Computed values

diffusion of the interstitial F along the Σ5 (310)[001] symmetric tilt grain boundary in θ-CuAl2; r2SCAN meta-GGA (remark: not checked against measurements); segregation energy referenced to the identical defect in bulk CuAl$_2$ (negative values favor segregation) -0.10 eV